LiLa4CoO8 (C2/m, monoclinic) / r2SCAN+U / mass density: 6.90 g/cc
La3HfAs5 (P63/mcm, hexagonal), spin polarisation off / r²SCAN / mass density: 7.41 g/cc / energy of cohesion: 5.08 eV/atom / DOS at E_F: 0.218 per eV per atom
CaCu2SiS4 (Pmn21, orthorhombic) / r²SCAN / mass density: 3.38 g/cc / formation energy ΔE_cp relative to the most competing phases: 41 meV/atom / energy of cohesion: 4.30 eV/atom
AlCrO3 (R-3, rhombohedral) / r²SCAN / mass density: 4.64 g/cc / formation energy ΔE_cp relative to the most competing phases: 16 meV/atom / energy of cohesion: 5.98 eV/atom
(H3O)CoF3 (R3c) / r²SCAN / mass density: 3.42 g/cc / formation energy ΔE_cp relative to the most competing phases: 30 meV/atom / energy of cohesion: 3.80 eV/atom
LuIn3Cl6 (R3, rhombohedral) / GGA-PBE / mass density: 3.51 g/cc / formation energy ΔE_cp relative to the most competing phases: -8 meV/atom / energy of cohesion: 3.41 eV/atom
C6H4O4S2 (P1, triclinic) / r2SCAN+D4 / mass density: 1.76 g/cc / formation energy ΔE_cp relative to the most competing phases: 190 meV/atom
Zr5GaSb3 (P63/mcm, hexagonal) / r²SCAN / mass density: 7.78 g/cc / formation energy ΔE_cp relative to the most competing phases: -79 meV/atom / energy of cohesion: 5.20 eV/atom / DOS at E_F: 0.38 per eV per atom
Th2Co2Al (C2/c) / r²SCAN / mass density: 10.40 g/cc / formation energy ΔE_cp relative to the most competing phases: 59 meV/atom / energy of cohesion: 5.25 eV/atom / DOS at E_F: 0.83 per eV per atom
Rb2Be5F12 (C222) / r2SCAN+rVV10 / mass density: 2.67 g/cc / formation energy ΔE_cp relative to the most competing phases: 79 meV/atom / energy of cohesion: 5.06 eV/atom
Na2HgSnS4 (Pc) / r²SCAN / mass density: 3.75 g/cc / formation energy ΔE_cp relative to the most competing phases: 34 meV/atom / energy of cohesion: 3.01 eV/atom
Fe(OH)2 (P-3m1, trigonal) / r2SCAN+U+rVV10 / mass density: 3.62 g/cc / formation energy ΔE_cp relative to the most competing phases: -21 meV/atom [experiment: density 3.4 g/cm³ (given as specific gravity)]